* amorphous SiC:H with a hydrogen content of 42 at.% (simulation cell Si<sub>40</sub>C<sub>44</sub>H<sub>60</sub>), reaction Si-C + CH3OH → Si-OCH3 + H-C of one molecule with one Si-C bond, 1.89 Å bond (low-product choice), Si attacked with 4 C neighbours, leaving C with 1 H and 3 Si neighbours at 84°, 113° and 116° to the bond: r2SCAN on r2SCAN+rVV10 geometries (remark: the same calculation in r2SCAN+rVV10 missed its lab check on reaction energies; the glass is a bond-switching model) energy of reaction from the separated gas molecule and glass, negative when energetically favored -1.29 eV
* bond-breaking step that turns adsorbed CH<sub>3</sub>NHC into adsorbed CH<sub>2</sub>NHC plus hydrogen adatom on Co/Si-terminated CoSi<sub>2</sub>(110): RPBE//rev-vdW-DF2 (remark: not checked against measurements) ΔE<sub>rxn</sub> (species adsorbed separately) 0.57 eV
* reaction Al(CH3CH(CH2)CH3)2(dmap)* → Al(CH3CH(CH2)CH3)2* + dmap* on Al/Cu-terminated θ-CuAl2(101), dmap: 1-dimethylamino-2-propoxide: RPBE//rev-vdW-DF2 (remark: this method puts whole depositions too far uphill) ΔE<sub>rxn</sub> (species adsorbed separately) 0.12 eV
* SiH<sub>3</sub>I* dissociation to SiH<sub>2</sub>I* and H* on NiSi(010) with mixed Ni/Si termination (indexed with b < a < c): r2SCAN+rVV10//rev-vdW-DF2 (remark: not checked against measurements) ΔE<sub>rxn</sub> (species adsorbed separately) -0.58 eV
* the reaction Ti(N(CH3)2)2Cl* → Ti(N(CH3)2)Cl* + N(CH3)2* on Si/Ti-terminated C54-TiSi2(131) (axes a < b < c): rev-vdW-DF2 (remark: this method puts whole depositions too far uphill) ΔE<sub>rxn</sub> (species adsorbed separately) 0.07 eV
* vitreous TiO<sub>2</sub>, reaction Ti-O + HBr → Ti-Br + H-O of one molecule with one Ti-O bond, minimum encountered when sampling such bonds: PBE0-D3(BJ) on r2SCAN+rVV10 geometries (remark: the same calculation in r2SCAN+rVV10 missed its lab check on reaction energies; a learned potential made the glass; the search is unsure in glasses with a metal; the attacked bond doesn't fully break) energy of reaction from the separated gas molecule and glass, negative when energetically favored -0.62 eV
* vitreous InGaZnO<sub>4</sub>, reaction In-O + NH3 → In-NH2 + H-O of one molecule with one In-O bond, one typical site: 2.14 Å bond, attacked In with 6 O neighbors, leaving O with 1 Ga and 2 In neighbors, angles to the bond 120° and 131°: r2SCAN+rVV10 (remark: this method missed its lab check on reaction energies; a learned potential made the glass; other bonds change too; the search is unsure in glasses with a metal) energy of reaction from the separated gas molecule and glass, negative when energetically favored 1.33 eV
* SiH<sub>4</sub>* decomposition to SiH<sub>3</sub>* + H* over Co/Si-terminated CoSi(100) with 13.7 atoms/nm² of predeposited silicon, surface cell area 1.17 nm²: r2SCAN+rVV10//rev-vdW-DF2 (remark: not checked against measurements; the slab's lower magnetic state isn't used) ΔE<sub>rxn</sub> (species adsorbed separately) -1.07 eV
* Ru(10-10) with 1.1×10¹⁴ Cl/cm² on its terrace, etch step *RuCl3 + *Cl → RuCl4(g) (the Ru is an adatom, and takes Cl from the terrace), 0.92 nm² surface cell: RPBE//r2SCAN+rVV10 (remark: not checked against measurements; a structure isn't fully relaxed; its electronic state is in doubt; r2SCAN+rVV10's magnetism here may be an artefact; the open-shell product is less sure) reaction energy to the separated products 6.01 eV, reaction energy of the product desorption step 5.45 eV
* phosphosilicate glass (PSG) with P:Si = 1:8 (Si<sub>32</sub>P<sub>4</sub>O<sub>74</sub> model), reaction P=O + HCl → P(Cl)-OH of one molecule with one P=O bond, one 1.45 Å double bond taken as a low-TS, low-product site, its attacked P bound to 4 O and its double-bond O bound to 1 P: r2SCAN+rVV10 (remark: this method missed its lab check on reaction energies; the glass is a bond-switching model) energy of reaction from the separated gas molecule and glass, negative when energetically favored 0.63 eV
* the reaction BHOC(CF3)(CHC(CF3)(O))* → hfac* + BH* on Rh(100), hfac: hexafluoroacetylacetonate: rev-vdW-DF2 (remark: not checked against measurements) ΔE<sub>rxn</sub> (species adsorbed separately) -0.28 eV
* elementary step CH<sub>3</sub>CH<sub>2</sub>CH<sub>3</sub>* + * → CH<sub>3</sub>CH<sub>2</sub>CH<sub>2</sub>* + H* on Mo<sub>5</sub>Si<sub>3</sub>(110) with Si termination: rev-vdW-DF2 (remark: not checked against measurements) ΔE<sub>rxn</sub> (species adsorbed separately) -0.26 eV